DFT results

* rock-salt RbCl (Fm-3m): DFT-PBEsol heat of formation -1.98 eV per atom; vs observed: formation enthalpy = -430.4 kJ/mol (rock-salt, 298 K)
* Zr₂Mo₃Ir (R-3m, #166): SevenNet-l3i5 (machine-learned potential) heat of formation -0.36 eV per atom
* Pt₂Pd₂Zn (Immm, #71): RPA@r²SCAN heat of formation -0.28 eV per atom
* Mg₂ZnCu₃ (R-3m, #166): hybrid DFT (HSE06) heat of formation -0.17 eV per atom
* ordered Ta₅Mo₀.₅W₀.₅ (C2/m, #12): hybrid DFT (HSE06) heat of formation -0.04 eV per atom
* TaTiCN (Pmm2, #25): DFT (r2SCAN) heat of formation -0.82 eV per atom
* TlSe₃Cl (R3m, #160): SevenNet-l3i5 (machine-learned potential) (remark: doubtful: it relaxed to a cell whose proportions differ from the given one's by over 8%) heat of formation -0.23 eV per atom
* ZrSn₂GeO₈ (I-4, #82): hybrid DFT (HSE06) heat of formation -2.05 eV per atom
* chalcopyrite cadmium silicon diarsenide (I-42d, #122): DFT-PBEsol heat of formation -0.10 eV per atom; vs observed: formation enthalpy = -74.5 kJ/mol
* WMn₂Pt (P4/mmm, #123): optB88-vdW heat of formation -0.12 eV per atom
* AuHg₂InTe₄ (I-42m, #121): DFT (LDA) heat of formation -0.15 eV per atom
* GaAlS3 (Cmc21): DFT (LDA) heat of formation -1.01 eV per atom
* HfRhCuSi2 (I-4m2): PET-OMat-S (machine-learned potential) heat of formation -0.67 eV per atom
* LiNbO3-type ZnSnO3 (R3c): DFT (r2SCAN) heat of formation -1.74 eV per atom
* InB₃N₄ (P-43m, #215): SevenNet-0 (machine-learned potential) heat of formation -0.22 eV per atom
* NiAuSn (I4/mmm, #139): DFT (r2SCAN) heat of formation -0.07 eV per atom
* Pb4SSe2Te (R3m): hybrid DFT (HSE06) heat of formation -0.55 eV per atom
* SrMg2As2O8 (R-3): DFT (r2SCAN) heat of formation -2.32 eV per atom
* Ti₂CN (Cmc2₁, #36): PET-OMAD-S (machine-learned potential) heat of formation -0.89 eV per atom
* SrAuP (P-6m2): DFT (r2SCAN) heat of formation -1.03 eV per atom
* HgBeZn₂S₂Se₂ (P2, #3): r²SCAN+D3(BJ) (remark: doubtful: it includes the strain energy of another functional's geometry) heat of formation -0.76 eV per atom
* Ta₃MoGa₂C₂ (P3m1, #156): DFT-PBEsol heat of formation -0.49 eV per atom
* ZnMoN₂ (P6₃mc, #186): DFT (r2SCAN) heat of formation -0.43 eV per atom
* HfNbCSn (P6₃mc, #186): DFT (LDA) heat of formation -0.70 eV per atom